Relaxed structures from a DFT study of these cases:
- the reaction In* + CH3SH(g) → In(SCH3)* + H* (on O) at a top In atom (originally bonded to 5 O) on bare bixbyite In2O3(111)
- a top In atom (originally bonded to 5 O) carrying 1 SCH3 (the surface has 1 H on its O atoms) on bare bixbyite In2O3(111)

They can include metastable forms and reference structures, such as a clean host or a free molecule. Learned potentials proposed many of the starting structures, and made any amorphous part.

A slab (CH4In48O72S), relaxed in r2SCAN+rVV10 with the first 40 atoms held:
126
Lattice="14.3236 0 0 -7.1618 12.4046 0 0 0 27.5" pbc="T T F"
O -0.072 6.263 6
O 1.769 9.211 6
O -1.705 9.331 6
O 3.417 6.011 6.369
O -3.668 6.436 6.37
O 0.243 12.359 6.369
O 10.505 0.03 6.508
O 8.788 2.981 6.468
O 1.933 3.287 6.508
O 5.347 3.3 6.468
O 7.343 6.12 6.468
O 9.039 9.083 6.508
In -0.003 8.268 6.784
In 6.966 1.944 6.857
In 9.152 5.06 6.857
In 5.36 5.396 6.857
In -1.804 5.543 6.966
In 3.259 8.071 6.965
In -1.463 11.191 6.966
In 10.611 2.016 7.104
In 3.6 2.203 7.105
In 1.517 5.307 7.093
In 7.267 8.181 7.105
In -3.327 8.433 7.094
In 1.802 11.065 7.093
In 0.326 2.225 7.333
In -5.4 11.005 7.333
In 5.066 11.575 7.333
O 1.904 0.682 7.372
O 12.775 1.308 7.37
O 6.798 10.41 7.373
O 5.116 0.781 7.595
O 11.085 4.04 7.595
O 5.277 7.579 7.595
O -0.346 4.232 7.854
O 3.665 9.989 7.854
O -3.326 10.585 7.854
O 1.596 7.308 8.069
O -1.633 7.364 8.07
O 0.03 10.133 8.069
O 8.799 5.191 8.938
O 7.199 2.216 8.955
O 5.436 5.05 8.966
O 10.52 1.831 9.218
O 3.502 2.371 9.247
O 7.482 8.215 9.232
O -3.927 8.3 9.348
O 1.974 11.633 9.327
O 1.922 4.85 9.403
O 0.291 1.981 9.494
O -5.6 11.162 9.48
O 5.281 11.68 9.467
In 10.523 4.007 9.743
In 2.045 0.849 9.842
In 5.381 1.26 9.786
In 5.585 7.125 9.761
In 6.843 10.222 9.825
In 12.547 1.341 9.897
In -0.036 4.141 9.972
In 7.162 4.161 9.953
In -3.59 10.327 9.955
In 3.571 10.347 9.979
In 8.709 1.155 10.125
In 1.736 6.907 10.121
In -2.056 7.453 10.108
In 0.309 10.459 10.125
In 3.79 4.252 10.218
In 8.963 6.99 10.175
O -0.32 6.295 10.486
O 1.898 8.974 10.485
O -1.595 9.534 10.454
O -1.957 3.401 10.597
O 5.181 9.024 10.583
O -3.26 12.365 10.586
O 10.848 5.904 10.706
O 6.849 0.058 10.76
O 3.795 6.402 10.753
O 5.532 3.122 11.022
O 8.864 3.314 10.956
O 7.088 6.089 10.985
O 1.764 1.027 11.94
O 7.119 10.588 11.873
O 12.642 0.951 11.951
O 9.147 0.82 12.125
O 0.279 4.083 12.092
O -3.845 10.078 12.09
O 3.503 10.67 12.087
O 9.191 7.529 12.326
O 3.285 4.098 12.436
O 0.347 10.196 12.459
In -0.366 6.076 12.624
O 1.544 6.931 12.62
O -1.928 7.608 12.593
In 2.11 9.118 12.643
In -1.746 9.691 12.589
In 10.704 6.097 12.835
In -3.819 12.16 12.781
In -1.63 2.951 12.878
In 3.67 6.231 12.87
In 5.333 9.626 12.859
In 1.646 2.833 13.013
In 9.02 2.89 13.039
In 8.596 9.513 12.973
In 0.171 12.397 12.974
In 5.422 3.327 13.115
In 7.377 6.389 13.073
In 14.254 0.018 13.176
In 10.892 0.129 13.195
O -1.971 4.994 13.441
O -1.823 11.626 13.405
O 7.091 2.14 13.514
O 8.964 5.006 13.467
O 5.551 5.374 13.5
O 3.818 8.22 13.455
O 6.916 8.36 13.596
O 10.875 2.256 13.716
O -5.466 11.386 13.928
O -0.011 2.02 13.968
O 5.382 11.44 13.997
O 1.852 11.864 14.335
S 3.718 1.914 14.393
H 1.804 11.928 15.293
H 4.901 0.297 15.689
C 4.075 0.97 15.908
H 3.176 0.4 16.141
H 4.318 1.658 16.712

A slab (CH4In48O72S), relaxed in r2SCAN+rVV10 with the first 40 atoms held:
126
Lattice="14.3236 0 0 -7.1618 12.4046 0 0 0 27.5" pbc="T T F"
O -0.072 6.263 6
O 1.769 9.211 6
O -1.705 9.331 6
O 3.417 6.011 6.369
O -3.668 6.436 6.37
O 0.243 12.359 6.369
O 10.505 0.03 6.508
O 8.788 2.981 6.468
O 1.933 3.287 6.508
O 5.347 3.3 6.468
O 7.343 6.12 6.468
O 9.039 9.083 6.508
In -0.003 8.268 6.784
In 6.966 1.944 6.857
In 9.152 5.06 6.857
In 5.36 5.396 6.857
In -1.804 5.543 6.966
In 3.259 8.071 6.965
In -1.463 11.191 6.966
In 10.611 2.016 7.104
In 3.6 2.203 7.105
In 1.517 5.307 7.093
In 7.267 8.181 7.105
In -3.327 8.433 7.094
In 1.802 11.065 7.093
In 0.326 2.225 7.333
In -5.4 11.005 7.333
In 5.066 11.575 7.333
O 1.904 0.682 7.372
O 12.775 1.308 7.37
O 6.798 10.41 7.373
O 5.116 0.781 7.595
O 11.085 4.04 7.595
O 5.277 7.579 7.595
O -0.346 4.232 7.854
O 3.665 9.989 7.854
O -3.326 10.585 7.854
O 1.596 7.308 8.069
O -1.633 7.364 8.07
O 0.03 10.133 8.069
O 7.213 2.2 8.962
O 5.442 5.043 8.964
O 8.796 5.144 8.951
O 10.515 1.808 9.233
O 3.499 2.403 9.228
O 7.484 8.213 9.236
O -3.911 8.279 9.323
O 1.935 4.856 9.379
O 1.962 11.62 9.381
O 0.31 1.987 9.481
O -5.609 11.183 9.467
O 5.286 11.662 9.477
In 5.365 1.299 9.748
In 2.06 0.86 9.807
In 12.576 1.344 9.826
In 10.525 3.99 9.757
In 5.601 7.127 9.759
In 6.878 10.221 9.903
In -3.572 10.32 9.921
In -0.01 4.14 9.966
In 7.162 4.14 9.969
In 3.572 10.324 9.989
In 1.732 6.911 10.119
In -2.046 7.452 10.131
In 0.256 10.433 10.13
In 8.719 1.127 10.192
In 3.792 4.278 10.212
In 8.974 6.979 10.171
O -0.297 6.265 10.454
O 1.836 8.997 10.522
O -3.25 12.391 10.523
O -1.936 3.384 10.58
O 5.189 9.027 10.613
O -1.602 9.553 10.559
O 6.828 0.057 10.707
O 10.84 5.87 10.703
O 3.79 6.446 10.728
O 5.524 3.112 11.033
O 8.86 3.203 10.984
O 7.083 6.065 10.979
O 12.722 0.938 11.875
O 1.8 1.072 11.923
O -3.953 10.126 11.946
O 7.187 10.524 11.959
O 0.308 4.064 12.097
O 3.474 10.669 12.107
O 9.032 0.671 12.345
O 9.174 7.48 12.281
O 3.279 4.162 12.393
O -1.908 7.531 12.426
In -0.356 6.055 12.6
O 1.538 6.947 12.608
In 2.046 9.119 12.66
O 0.257 10.232 12.733
In -3.909 12.134 12.673
In 7.047 0.034 12.826
In -1.587 2.971 12.837
In -1.988 9.605 12.79
In 10.715 6.13 12.857
In 3.678 6.266 12.854
In 5.393 9.587 12.891
In 11.047 0.172 12.979
In 1.683 2.835 13.071
In 8.968 2.876 13.083
In 5.333 3.353 13.13
In 7.393 6.384 13.072
In 8.768 9.432 13.195
In 7.132 12.39 13.181
O -1.963 4.985 13.444
O 3.803 8.253 13.447
O -1.993 11.707 13.381
O 7.001 2.121 13.502
O 8.968 4.974 13.471
O 5.551 5.404 13.474
O 10.883 2.228 13.588
O 6.973 8.342 13.686
O -0.025 1.993 13.939
O -5.443 11.452 13.969
O 5.368 11.45 13.969
O -3.567 8.938 14.274
S 3.589 2.485 14.766
H -3.515 9.276 15.174
H 4.658 0.443 15.47
H 2.893 0.369 15.672
C 3.779 0.992 15.799
H 3.882 1.317 16.831
